Compound & Symmetry & Case & Functional & Remark & Result \\
\hline
KNa$_{2}$AuS$_{2}$ & Pnnm, no. 58 & - & DFT-PBEsol & - & average ε$_{∞}$ 3.708; polarization-averaged long-wavelength refractive index 1.925 \\
KTe & Pbam, no. 55 & under biaxial strain of -2.4% in the (001) plane, other dimensions fixed & SOGGA11 & doubtful & average ε$_{∞}$ 8.060; polarization-averaged long-wavelength refractive index 2.839 \\
Rb$_{2}$TeF$_{4}$Br$_{2}$ & I4/mmm, no. 139 & - & DFT-PBEsol & - & average ε$_{∞}$ 3.024; polarization-averaged long-wavelength refractive index 1.739; Δn (n$_{e}$ − n$_{o}$) 0.549 \\
FrAgCu2TeSe & Cm & 1 + 1 superlattice & DFT-r2SCAN & - & average ε$_{∞}$ 4.999; polarization-averaged long-wavelength refractive index 2.236 \\
AgPbTeF & P4/nmm, no. 129 & - & DFT (LDA) & doubtful & average ε$_{∞}$ 13.25; polarization-averaged long-wavelength refractive index 3.641 \\
SrGe$_{2}$Te$_{3}$ & P-3m1, no. 164 & - & DFT-PBEsol & doubtful & average ε$_{∞}$ 20.48; polarization-averaged long-wavelength refractive index 4.525 \\
Ba$_{3}$Bi$_{2}$O$_{8}$ & R-3m, no. 166 & - & AK13 & - & average ε$_{∞}$ 3.731; polarization-averaged long-wavelength refractive index 1.932 \\
Ga$_{5}$AlAs$_{6}$ & C222, no. 21 & - & DFT-PBEsol & doubtful & average ε$_{∞}$ 13.11; average lattice thermal conductivity at 300 K 26.37 W/m-K; Tr(κ$_{L}$)/3 at 300 K with zero isotopic mass variance 26.72 W/m-K; polarization-averaged long-wavelength refractive index 3.620 \\
CdGa2Se2Te2 & C2 & - & DFT-PBEsol & doubtful & average ε$_{∞}$ 9.268; polarization-averaged long-wavelength refractive index 3.044 \\
Al$_{2}$Te$_{2}$S & P1, no. 1 & - & DFT-PBEsol & doubtful & average ε$_{∞}$ 8.113; polarization-averaged long-wavelength refractive index 2.848 \\
Rb2CdI3Cl & Immm & - & DFT-PBEsol & - & average ε$_{∞}$ 3.702; polarization-averaged long-wavelength refractive index 1.924 \\
K$_{2}$Tl$_{3}$InBr$_{6}$ & C2, no. 5 & - & DFT-r2SCAN & - & average ε$_{∞}$ 3.884; polarization-averaged long-wavelength refractive index 1.971 \\